First-principles data

Fe2Co7Ni [P3m1] (+4.5% biaxial strain parallel to (0001)) was studied in PW91, where its density of electronic states g(E) within roughly 0.2 eV on either side of the Fermi level equals 1.204 states/eV per atom, its spin polarisation near the Fermi level equals -71.23 % and its maximum atom-resolved spin moment equals 2.603 Bohr magnetons.